First-principles data

- O3SnZn in R32: DFT-LDA directional harmonic mean hole mass ⟨1/mh*⟩⁻¹ 1.730 m0
- Ni3Ru3TiW in Pmm2, biaxially strained by +3% in the (100) plane: GGA-PBE unit-cell edge length a 3.553 Å, cell length b 3.870 Å, unit-cell edge length c 7.804 Å, density ρ 11.00 g/cc, mean NN distance 2.611 Å, minimum first-shell coordination distance d_min of Ti 2.627 Å
- PbS3SnZn in I4mm: PET-OMAD-S (machine-learned potential) frequency of the lowest Γ-point optical mode (negative values denote imaginary frequencies) -133.2 cm⁻¹
- BiSbSeTe2 in R3m, biaxially strained by +2.4% in the (0001) plane: PBE+D3(BJ) frequency of the lowest Γ-point optical mode (negative values denote imaginary frequencies) 44.14 cm⁻¹